According to r²SCAN+rVV10, Ag adatom on monolayer WS₂, biaxial tensile strain ε = 3%, single-adatom limit (remark: this method missed its lab check on metal adatoms) has an E_ad, free-atom reference (negative for exothermic adsorption) of -0.723 eV.
At the r²SCAN molecular dynamics level, the recoil ejection of Cl from the surface of GaN (0001) bearing three Cl atoms for each four Ga atoms of the top layer (PKA: Cl with 2 Cl–Ga bonds to the surface, depth from topmost atom: 0.24 Å, E_PKA = 4.682 eV, direction: outward normal, cell: 1.05 nm², temperature: 0 K, one trajectory) (remark: the fragment may still share charge with the slab where its flight was stopped) shows an instantaneous restoring force experienced by Cl at time 10.36 fs of 2.12 eV/Å, an instantaneous restoring force experienced by Cl at time 22.76 fs of 1.91 eV/Å, an instantaneous restoring force experienced by Cl at time 37.51 fs of 1.38 eV/Å, an instantaneous restoring force experienced by Cl at time 54.27 fs of 0.94 eV/Å, an instantaneous restoring force experienced by Cl at time 71.11 fs of 0.54 eV/Å and an instantaneous restoring force experienced by Cl at time 93.56 fs of 0.26 eV/Å.
At the LAK on r²SCAN+rVV10 geometries level, antimony-doped 2H-MoSe₂ (P63/mmc) at a doping level of 6.7×10²⁰ atoms/cm³ (2.08% Se-site substitution) (bulk layered host at its undoped r2SCAN+rVV10 lattice constants, regularly spaced neutral dopants, without spin-orbit effects) (remark: the same calculation in HSE06 missed its lab check) shows an optical effective mass of the undoped host at the same hole concentration in the rigid-band approximation of 0.992 m_0 and an unscreened plasma energy of the undoped host in the rigid-band approximation at the same hole concentration of 0.967 eV.
According to r²SCAN+rVV10, the reaction Zn-O + CH3OH → Zn-OCH3 + H-O of one molecule with one Zn-O bond in glassy InGaZnO₄ (at one 2.05 Å bond picked for a low transition state, with the attacked Zn bonded to 4 O, and the leaving O to 2 Ga and 2 Zn at angles of 99°, 113° and 126° to the bond, before the molecule comes) (remark: a learned potential made the glass) has a Bader charge on the attacked Zn atom of 1.31 e and a Bader charge of the leaving oxygen of -1.29 e.
According to harmonic transition-state theory on rev-vdW-DF2, Al(CH₃)₃* → Al(CH₃)₂* + CH₃* on the (110) face of CoAl, Al/Co-terminated, with 3.3 PF₃ nm⁻² preadsorbed (0.91 nm² of surface per periodic cell) (remark: this method missed its lab check on clean surfaces' barriers; no saddle, as the path falls straight to the products; DFT didn't follow the whole path) has a log10 of the reactive sticking coefficient at 300 °C, neglecting site blocking by the layer of -2.0.
According to LAK on r²SCAN geometries, rhombohedral InGaZnO₄ (R3m) with Br substituting for 6.25% of the O (3.1×10²¹ dopants per cm³) (Ga–Zn layer-segregated crystal, periodically repeated neutral dopant, 3m-symmetric site next to 1 Ga and 3 Zn, fixed undoped r2SCAN cell, no spin–orbit coupling) (remark: not checked against measurements; the structure may be peculiar to so small a cell; the Fermi level is uncertain) has an E_F − E_C of 1.720 eV.
At the RPBE//r²SCAN+rVV10 level, β-Si₃N₄(101̄0) with 4.5 NH₂ per nm² and 4.5 NH per nm², after exchanging 4.5 NH₂ per nm² for Cl (simulation cell with a 1.32 nm² cross-section parallel to the surface) shows a shift of the vacuum level from the unmodified surface, relative to the potential deep in the slab of 1.58 eV.
At the HSE06 level, monoclinic (P21/c) Hf0.5Zr0.5O2 with Sr on 6.25% of the cation sites and W on 6.25% of the cation sites (stress-free, one quasi-random Hf14Zr14Sr2W2O64 cell) (remark: not checked against measurements) shows a computed bandgap (counting any defect levels) of 4.0 eV.